DFT results

Crystal & Space group & Theory & Remark & Result \\
\hline
Pd4Cu5Ge & P-1 & r²SCAN & - & single-crystal elastic constant C44 70.2 GPa; single-crystal elastic constant C55 57.6 GPa; single-crystal elastic constant C66 47.3 GPa; single-crystal elastic constant C14 17.8 GPa; single-crystal elastic constant C15 21.0 GPa; single-crystal elastic constant C16 -13.9 GPa \\
YAl$_7$N$_8$ & No. 8 & r²SCAN & - & single-crystal elastic constant C11 300 GPa; single-crystal elastic constant C12 122 GPa; single-crystal elastic constant C13 125 GPa; single-crystal elastic constant C22 313 GPa; single-crystal elastic constant C23 126 GPa; single-crystal elastic constant C33 335 GPa \\
Zr6Bi2Te & Amm2 & r²SCAN & - & single-crystal elastic constant C44 41.3 GPa; single-crystal elastic constant C55 61.8 GPa; single-crystal elastic constant C66 49.1 GPa \\
LaPt3Si & I4mm & r²SCAN & - & single-crystal elastic constant C11 223 GPa; single-crystal elastic constant C12 124 GPa; single-crystal elastic constant C13 132 GPa; single-crystal elastic constant C33 244 GPa; single-crystal elastic constant C44 62.4 GPa; single-crystal elastic constant C66 59.7 GPa \\
RbAcSnS4 & P21/m & r2SCAN+rVV10 & elastically unstable & single-crystal elastic constant C11 60.8 GPa; single-crystal elastic constant C12 13.4 GPa; single-crystal elastic constant C13 12.8 GPa; single-crystal elastic constant C22 54.6 GPa; single-crystal elastic constant C23 6.7 GPa; single-crystal elastic constant C33 35.4 GPa \\
TbRuAsO & No. 129 & r²SCAN & - & single-crystal elastic constant C11 220 GPa; single-crystal elastic constant C12 105 GPa; single-crystal elastic constant C13 79.9 GPa; single-crystal elastic constant C33 129 GPa; single-crystal elastic constant C44 40.4 GPa; single-crystal elastic constant C66 104 GPa \\
Ag$_2$MgTeSe$_4$ & No. 74 & r²SCAN & - & single-crystal elastic constant C44 21.3 GPa; single-crystal elastic constant C55 22.0 GPa; single-crystal elastic constant C66 32.3 GPa \\
BaBiCuSe$_3$ & No. 11 & r2SCAN+rVV10 & - & single-crystal elastic constant C44 20.3 GPa; single-crystal elastic constant C55 19.5 GPa; single-crystal elastic constant C66 40.8 GPa; single-crystal elastic constant C15 -3.2 GPa; single-crystal elastic constant C25 -2.6 GPa; single-crystal elastic constant C35 0.5 GPa \\
tetragonal SnYCa2O & P4/mmm, tetragonal & r²SCAN & - & single-crystal elastic constant C11 123 GPa; single-crystal elastic constant C12 35.4 GPa; single-crystal elastic constant C13 42.8 GPa; single-crystal elastic constant C33 145 GPa; single-crystal elastic constant C44 54.2 GPa; single-crystal elastic constant C66 49.2 GPa \\
LaTaB$_4$ & No. 191 & r²SCAN & - & single-crystal elastic constant C11 502 GPa; single-crystal elastic constant C12 25.5 GPa; single-crystal elastic constant C13 98.3 GPa; single-crystal elastic constant C33 397 GPa; single-crystal elastic constant C44 201 GPa \\
Ba$_2$NdIrO$_6$ & No. 225 & r²SCAN & - & single-crystal elastic constant C11 298 GPa; single-crystal elastic constant C12 69.2 GPa; single-crystal elastic constant C44 40.3 GPa \\
BaAu$_2$ & No. 191 & r²SCAN & - & single-crystal elastic constant C11 94.1 GPa; single-crystal elastic constant C12 64.7 GPa; single-crystal elastic constant C13 33.3 GPa; single-crystal elastic constant C33 51.9 GPa; single-crystal elastic constant C44 21.6 GPa \\
Y$_2$Rh$_5$ZnGe$_2$ & No. 127 & r²SCAN & - & single-crystal elastic constant C11 196 GPa; single-crystal elastic constant C12 148 GPa; single-crystal elastic constant C13 113 GPa; single-crystal elastic constant C33 246 GPa; single-crystal elastic constant C44 64.4 GPa; single-crystal elastic constant C66 77.1 GPa \\
Nb7Pt & R-3m & r²SCAN & - & single-crystal elastic constant C11 281 GPa; single-crystal elastic constant C12 144 GPa; single-crystal elastic constant C13 151 GPa; single-crystal elastic constant C33 291 GPa; single-crystal elastic constant C44 73.9 GPa; single-crystal elastic constant C14 10.8 GPa \\
YCo$_2$Si$_2$ & No. 139 & r²SCAN & - & single-crystal elastic constant C11 288 GPa; single-crystal elastic constant C12 98.2 GPa; single-crystal elastic constant C13 99.5 GPa; single-crystal elastic constant C33 247 GPa; single-crystal elastic constant C44 124 GPa; single-crystal elastic constant C66 132 GPa \\
Ca2RuCu3Ga4 & P-4m2 & r²SCAN & - & single-crystal elastic constant C11 127 GPa; single-crystal elastic constant C12 56.6 GPa; single-crystal elastic constant C13 77.1 GPa; single-crystal elastic constant C33 129 GPa; single-crystal elastic constant C44 47.3 GPa; single-crystal elastic constant C66 50.0 GPa \\
BaPt$_2$Si$_2$ & No. 15 & r²SCAN & - & single-crystal elastic constant C44 59.3 GPa; single-crystal elastic constant C55 39.7 GPa; single-crystal elastic constant C66 53.1 GPa; single-crystal elastic constant C15 9.5 GPa; single-crystal elastic constant C25 7.3 GPa; single-crystal elastic constant C35 9.1 GPa \\
C$_2$H$_{14}$B$_2$N$_2$ & No. 14 & r2SCAN+rVV10 & - & single-crystal elastic constant C44 3.1 GPa; single-crystal elastic constant C55 4.8 GPa; single-crystal elastic constant C66 8.6 GPa; single-crystal elastic constant C15 2.5 GPa; single-crystal elastic constant C25 2.5 GPa; single-crystal elastic constant C35 0.4 GPa \\
CaZn$_2$MnF$_8$ & No. 82 & r2SCAN+U & elastically unstable & single-crystal elastic constant C16 14.7 GPa \\
SbSe & No. 12 & r2SCAN+rVV10 & - & single-crystal elastic constant C46 -5.9 GPa \\
DyNiGe2 & Cmcm & r²SCAN & - & single-crystal elastic constant C44 64.0 GPa; single-crystal elastic constant C55 51.6 GPa; single-crystal elastic constant C66 49.3 GPa \\
Sc$_3$Ru$_2$Rh & No. 123 & r²SCAN & - & single-crystal elastic constant C11 269 GPa; single-crystal elastic constant C12 94.3 GPa; single-crystal elastic constant C13 90.8 GPa; single-crystal elastic constant C33 270 GPa; single-crystal elastic constant C44 48.5 GPa; single-crystal elastic constant C66 47.4 GPa \\
HfBe$_{13}$ & No. 226 & r²SCAN & - & single-crystal elastic constant C11 343 GPa; single-crystal elastic constant C12 21.7 GPa; single-crystal elastic constant C44 127 GPa \\
Sr3Al2Sn2 & Immm & r²SCAN & - & single-crystal elastic constant C11 98.1 GPa; single-crystal elastic constant C12 15.8 GPa; single-crystal elastic constant C13 20.6 GPa; single-crystal elastic constant C22 65.9 GPa; single-crystal elastic constant C23 18.8 GPa; single-crystal elastic constant C33 83.8 GPa \\